r2SCAN+rVV10 shifted to the HSE06 gap run on BaSrMnTe3 (Pnma) finished: long-wavelength index of refraction = 2.51, electronic dielectric constant = 6.32, real refractive index (589 nm) = 2.77, optical anisotropy Δn in the long-wavelength limit = 0.021, birefringence (λ = 589 nm) = 0.028, direct-transition absorption onset at α = 1 × 10⁴ cm⁻¹ = 2.53 eV
r2SCAN+rVV10 shifted to the HSE06 gap run on Sr2InO3Br (P4/nmm, no. 129) finished: long-wavelength index of refraction = 1.90, electronic dielectric constant = 3.60, real refractive index (589 nm) = 1.94, optical anisotropy Δn in the long-wavelength limit = 0.016, birefringence (λ = 589 nm) = 0.017, constringence = 34